Simulation summary

| Crystal | Space group | Case | Functional | Remark | Result |
|---|---|---|---|---|---|
| MnPd7 | Fm-3m | - | r2SCAN | - | rigidity modulus 57 GPa; elastic modulus 155 GPa |
| Sr4Mn3O9 | P321 | - | r2SCAN+U | - | mass per unit volume 5.24 g cm⁻³ |
| SrSe₂ | I4/mcm | - | r2SCAN | - | mass per unit volume 4.88 g cm⁻³; atomization energy per atom 3.85 eV per atom |
| Cr₂TaC₂P | P6₃/mmc | - | PBEsol | - | ΔEf -0.40 eV per atom |
| C₂N₂Cl₂ | R3̄m | - | HSE06+D3 | - | ΔEf 0.45 eV per atom |
| RuAu₂O₅ | Cmmm | - | r2SCAN | - | largest site-resolved magnetic moment 0.49 Bohr magnetons; spontaneous magnetization 0.00 T; absolute spin polarisation at the Fermi level 0.00 %; min(E_non-FM) − EFM -28 meV per magnetic atom |
| RhMnGdSrO₆ | P2₁ | - | r2SCAN+U | - | bulk modulus B0 179 GPa |
| IrCu₂O₄ | Fd3̄m | - | r2SCAN | - | mass per unit volume 8.43 g cm⁻³; E_hull (compound itself excluded from the hull) 393 meV atom⁻¹; atomization energy per atom 4.21 eV per atom; total density of states (TDOS) at EF 0.50 per eV per atom |
| TaFeLiS₃ | P3m1 | - | r2SCAN+rVV10 | - | largest site-resolved magnetic moment 2.98 Bohr magnetons; spontaneous magnetization 0.00 T; min(E_non-FM) − EFM -160.8 meV per magnetic atom |
| CuSc₂O₆Te | P1̄ | - | r2SCAN+rVV10 | - | total magnetic moment per atom 0.00 Bohr magnetons per atom |
| SnBaNa₂Te₄ | I4̄2m | - | HSE06 | - | calculated Eg 1.64 eV |
| Fe₂O₃ | Cmc2₁ | - | r2SCAN+U, by a search for non-collinear orders | - | total magnetic moment allowing for noncollinear order 0.00 μB per formula unit |
| Ca2CuTeO6 | P21/c | - | HSE06 | - | calculated direct band gap 3.15 eV; calculated band gap including spin-orbit coupling 3.14 eV |
| NiCuO₃ | Cmmm | - | r2SCAN | - | mass per unit volume 6.08 g cm⁻³; atomization energy per atom 4.24 eV per atom; total density of states (TDOS) at EF 0.293 per eV per atom |
| Mn₂Ba₃As₂Te₂ | I4/mmm | (001) face | r2SCAN+rVV10 | may be polar | surface energy γ 1.47 J m-2 |
| Ni₂Mg₅NaO₈ | Immm | - | r2SCAN+U | - | calculated Eg 0.42 eV |